Computed values

Calculations on an N vacancy near the interface of Si$_3$N$_4$ deposited on the polar faces of Al$_{0.25}$Ga$_{0.75}$N (interface 1, a-Si$_3$N$_4$ on the metal face of Al$_{0.25}$Ga$_{0.75}$N(0001), 5.0 Å into the Si$_3$N$_4$, site coordinated by 3 Si) with TASK (remark: one site in one model; shallow levels aren't counted; includes a wider rearrangement of the stack; its rebonding leaves an atom further out short of a bond) yield a charge state with minimum formation energy at the Al$_{0.25}$Ga$_{0.75}$N VBM of 3 e and a favored charge state under n-type-limit conditions, E$_F$ = E$_C$ of Al$_{0.25}$Ga$_{0.75}$N of -1 e.